Simulation summary

Zn2GaAl3O8 in R-3m, under biaxial strain of -1.2% in the (0001) plane / TM / theoretical band gap 3.73 eV
RbCrF6 in R-3, under biaxial strain of -3.6% in the (0001) plane, other dimensions fixed / PBEsol (remark: without LO-TO splitting) / top zone-centre optical mode 654 1/cm
KAgO2 in C2/c, under biaxial strain of +1.5% in the (001) plane, other dimensions fixed / PBEsol (remark: without LO-TO splitting) / top zone-centre optical mode 587 1/cm
SrIrPdGa2 in I-4m2 / PBEsol / bulk modulus B0 92 GPa